Computed values

## AgPdF6 (P-1, no. 2), (01-1) surface, F-terminated, with F and F beneath, from the bulk band edges
HSE06 hybrid DFT results
CBM depth below vacuum: 7.32 eV

## LaNiPdSi2 (I-4m2, no. 119), (101) surface, terminated by a half layer of La, with Ni beneath
r2SCAN meta-GGA results
E_vac − EF: 2.56 eV